Calculated properties

When EuSnF₇(100) [P2₁] (11.8 Å slab) is calculated with DFT-PBEsol, the electron affinity is 8.4 eV.

When Cu₂GeSe₂Te(100) [Imm2] (8.1 Å slab) is calculated with DFT-r2SCAN, the mean distance to the nearest neighbour is 2.396 Å, the distance between the film's outermost nuclei is 6.719 Å and the shortest distance between two atoms is 2.325 Å.

We ran HISS on Zr6N2O [Pnnm] and found that its theoretical band gap is 0.0 eV.

We ran DFT-r2SCAN on the neutral fluorine vacancy (V_F) (site 1 of 2) in CaIrO3-type sodium nickel trifluoride (30-atom simulation cell) (remark: not the ground state) and found that its largest shift of a host atom is 0.120 Å.

We ran HISS+SOC on V₂WRh(110) [P4/mmm] (4.3 Å slab) and found that its density of states within about 0.2 eV of the Fermi level is 0.540 states/eV per atom.

We ran PET-MAD-S 1.6 (machine-learned potential) on Pt₃Au₂Cu₄(100) [C2/m] (8.0 Å slab) and found that its surface energy is 1.7 J/m2.

When the neutral titanium vacancy (V_Ti) in Sr₂TiTaO₆ [Fm3̄m] (relative to the pure elements, supercell of 40 atoms) is calculated with DFT (LDA) (remark: doubtful: it includes the strain energy of another functional's geometry), the formation energy is 6.2 eV.

We ran r²SCAN+rVV10 on LaNi₂Ga(101̄0) [P6₃/mmc] (3.6 Å slab) and found that its density of states within about 0.2 eV of the Fermi level is 0.792 states/eV per atom.

When TaGa₂Al(100) [I4/mmm] (15.2 Å slab) is calculated with MS-B86bl, the density of states within about 0.2 eV of the Fermi level is 0.341 states/eV per atom.

We ran r²SCAN+SOC on AuAg(001) [Pmma] (10.0 Å slab) and found that its density of states within about 0.2 eV of the Fermi level is 0.267 states/eV per atom.

When neutral antisite calcium on the iodine sublattice (Ca_I) in KCa₂O₆I [R3] (40-atom simulation cell) is calculated with BLYP, the net spin moment of the cell is 4.999 μB and the largest spin moment on one atom is 0.878 μB.

We ran DFT-r2SCAN on tantalum at the molybdenum position (Ta_Mo) in V₆WMo [Amm2] (1 of 4 replaced) and found that its substitution energy is 0.5 eV.